Computed values

r²SCAN+rVV10 gives NiRu (P4/mmm) a density of states within about 0.2 eV of the Fermi level of 1.192 states/eV per atom and a mean Fermi velocity of 4.239 10⁵ m/s.
BLYP gives ZrSeTe (P3m1, No. 156) a density of states within about 0.2 eV of the Fermi level of 0.243 states/eV per atom and a mean Fermi velocity of 4.084 10⁵ m/s.
GGA-PBEsol predicts that Heusler SnMgNi₂ has a density of states within about 0.2 eV of the Fermi level of 0.492 states/eV per atom and a mean Fermi velocity of 6.572 10⁵ m/s.
GGA-PBEsol predicts that the rock-salt BiLu(001) surface (Fm3̄m, No. 225) (9.3 Å thick layer) (remark: doubtful) has a density of states within about 0.2 eV of the Fermi level of 0.134 states/eV per atom.
r²SCAN gives the (010) surface of FeB-type TiSi (Pnma) (3.6 Å film) a density of states within about 0.2 eV of the Fermi level of 0.639 states/eV per atom.
MS2 predicts that the BiAu₃(100) surface (Pmmn, No. 59) (11.6 Å thick layer) (remark: doubtful) has a density of states within about 0.2 eV of the Fermi level of 0.367 states/eV per atom.
GGA-PBEsol gives the ZrHf₂CN(112̄0) surface (R3m, No. 160) (6.5 Å thick layer) a density of states within about 0.2 eV of the Fermi level of 0.809 states/eV per atom.
GGA-PBEsol gives a film with its surfaces parallel to the (100) planes of MoWSi₄ (thickness ≈ 8 Å, indexed as {001} in the underlying tetragonal cell) a density of states within about 0.2 eV of the Fermi level of 0.556 states/eV per atom.